- CrPt5 (P4/mmm): HSE06 (remark: doubtful: the cells may differ in a second way, such as a distortion that only some of them made, so their differences needn't come from the stated change) total magnetic moment per atom 0.3 μB per atom
- MgSc$_{3}$In$_{2}$(110) surface (P4/mmm, No. 123), 7.5 Å film: r2SCAN N(E) within ~0.2 eV of E$_{F}$ 1.191 states/eV per atom
- Sr$_{3}$GeN$_{3}$ (R-3, No. 148), substitutional phosphorus impurity at the germanium site, 1 in 6: r²SCAN+D3(BJ) M$_{tot}$ per cell 0.997 μB, highest spin magnetic moment among all atomic sites 0.016 μB
- ZrBi(110) surface (P4/nmm, No. 129), 11.2 Å film: r2SCAN E$_{vac}$ − E$_{F}$ 4.1 eV
- Mg$_{5}$AgSn$_{4}$ (P4/mmm, No. 123), neutral antisite magnesium on the tin sublattice (site 1 of 2), 40-atom cell: r2SCAN average outward displacement of the defect's nearest neighbors 0.029 Å, displacement d$_{max}$ of the most displaced host atom 0.050 Å
- stannite Cu$_{2}$ZnSnSe$_{4}$, substitutional oxygen impurity at the selenium site, 1 in 16: LDA (remark: doubtful: it includes the strain energy of another functional's geometry) substitution energy -1.0 eV
- GaAlAs$_{2}$(11-20) surface (P-3m1, No. 164), 5.6 Å film: PBEsol (remark: doubtful: the cell's symmetry or starting geometry may have kept it from a lower structure) surface energy σ 0.7 J/m^2
- Ta$_{3}$NbW$_{8}$ (P3m1, No. 156), neutral antisite niobium on the tantalum sublattice (next to 8 W), 36-atom cell: mBEEF N(E) within ~0.4 eV of E$_{F}$ 0.481 states/eV per atom
- AgBi$_{2}$S$_{3}$F (P2$_{1}$/m, No. 11): PBEsol volume 21 Å3/atom
- Nb2Sn3S10 (C2/m), sheet, 2 layers: vdW-DF-cx ionisation energy 5.8 eV
- YAgSeTe (Cmm2, No. 35), neutral selenium vacancy, 32-atom cell, from the pure elements: MACE-MPA-0+D3(BJ) (machine-learned potential) defect formation energy 3.0 eV
- MgRh$_{2}$In (Fm-3m, No. 225), substitutional platinum impurity at the rhodium site, 1 in 16: PBEsol+DMFT maximum PM-phase persistent d-shell moment 0.064 μB, largest instantaneous d-electron local moment 1.086 μB